First-principles data

With RPBE//r2SCAN+rVV10, we obtain for the reaction Cu(Me2amd)* + Cl* → Cu vacancy + CuCl(Me2amd)(g) (Me2amd = N,N'-dimethylacetamidinate) at a top Cu atom (originally bonded to 4 Cl) on (001) CuCl2 (in-plane supercell area: 1.67 nm2) (remark: not checked against measurements; a ligand is more a radical than an anion; a lower magnetic state may exist; its electronic state is in doubt) a desorption energy of the etch product of -0.28 eV. With rev-vdW-DF2//r2SCAN+rVV10, we obtain for the reaction Al(CH3COO)2* + F* → Al vacancy + AlF(CH3COO)2(g) at a top Al atom (originally bonded to 5 F) on (01-12) surface of α-AlF3 at its pentacoordinate site (in-plane supercell area: 1.92 nm2) (remark: not checked against measurements; a state may be metastable) a desorption energy of the etch product of 5.42 eV. With RPBE//r2SCAN+rVV10, we obtain for the reaction La(tfac)2* + F* → La vacancy + LaF(tfac)2(g) (tfac = trifluoroacetylacetonate) at a top La atom (originally bonded to 9 F) on LaF3(0001) (1.33 nm² cell) (remark: not checked against measurements; a state may be metastable) a desorption energy of the etch product of 1.02 eV. With r2SCAN+rVV10, we obtain for the reaction Zr(N2H4)* + 4 F* → ZrF4(N2H4)(g) at the added Zr atom (originally bonded to 6 F) on β-ZrF4(100) plus one ZrF4 formula unit (in-plane supercell area: 1.54 nm2) (remark: not checked against measurements) a desorption energy of the etch product of 3.23 eV. Calculations on the reaction Zr(CF3COO)4* → Zr vacancy + Zr(CF3COO)4(g) at a top Zr atom (originally bonded to 6 F; already out on the surface, 6.4 Å from its lattice site) on fluorinated monoclinic ZrO2(-111), with 18.0 F per nm² (in a rebuilt form of the surface, 1.33 nm² cell) with r2SCAN+rVV10 (remark: not checked against measurements; crowded by its periodic images; includes a rearrangement of the surface; the surface has many rebuilt forms, and lower ones may exist; the surface is metastable, as it has a lower form) yield a desorption energy of the etch product of 4.81 eV.